DFT results

When a two-dimensional (2D) nanosheet of BiSbSeTe2 (+3.2% uniaxial strain in its plane, at right angles to a shortest lattice vector, other dimensions held) is calculated with PBEsol, the electron effective mass m* is 0.09 m_0.
When Al2SeS (P-6m2) is calculated with PBE+D3(BJ), the electron effective mass m* is 0.68 m_0.
When Ag2Cu2OS (Cmm2, no. 35) (-3% uniaxial strain along [100]) is calculated with PBE, the electron effective mass m* is 0.61 m_0.
We ran LDA on SnMgS2 (P4mm) and found that its electron effective mass m* is 0.35 m_0.